Q: What does RPBE on r2SCAN geometries give for one impact of a neutral 25 eV Ar atom on Cl/Si(100)-(2×1) at 1 ML, one Cl on every dimer atom, with 3.4 per nm² of the Cl exchanged for F (0° incidence, line of flight 1.55 Å from F located 1.5 Å above the top and 1.89 Å from Si located at the top, surface temperature 0 K, at the frame of greatest force on the projectile) (remark: not checked against measurements; one trajectory, not a mean)?
A: The potential energy (relative to the slab at rest and the projectile far away) is 13.45 eV.